compound; symmetry; case; method; remark; result
AuCu5Sn6; R-3; Sn-site In, 1 in every 12 substituted; HSE06; -; substitution energy -0.12 eV
(11-20) CoLa2O6Rh surface; R-3; 11.2 Å thick layer; r²SCAN; -; ionization potential 5.09 eV
Pb3S2Se; P4/mmm; Pb-site Al (next to 5 S and 1 Se), 1 in every 12 substituted; PET-OMAD-S (machine-learned potential); -; substitution energy -0.55 eV
MgLu2TiO6; P21/c; neutral Li interstitial, 40-atom cell; LDA; -; "net spin moment of the cell 0.992 μB; largest spin moment on one atom 0.412 μB"
AsBiK4Na2; P-6m2; Bi-site Sn, 1 in every 4 substituted; r²SCAN; doubtful: the moment doesn't fit the electron count, so bands are partly filled on this k-mesh; "net spin moment of the cell 1.171 μB; largest spin moment on one atom 0.320 μB"
FeLiO6Sn2; R3; -; r²SCAN; -; volume 11.1 Å³/atom
Cu4Pt; -; (001)-oriented slab, around 7 Å in thickness; HSEsol; -; work function 4.76 eV
AgCrSrTe3; P21/m; -; LDA; -; magnetic moment 0.50 μB/atom
AgInScY; F-43m; -; GGA-PBEsol; -; density of states within about 0.4 eV of the Fermi level 0.871 states/eV per atom
TiMo4; R-3m; (0001) surface, 4.5 Å film; HSE06; -; work function 3.59 eV
Ga3InN4; Pmm2; N-site P (next to 2 Ga and 2 In), 1 in every 16 substituted; HSE06; -; substitution energy 1.59 eV
InGa2As3; P31m; Te substituting for As (next to 4 Ga), 1 in 18; HSE06; -; "calculated widest gap near the Fermi level 0.616 eV; calculated gap between filled and empty levels 0.000 eV"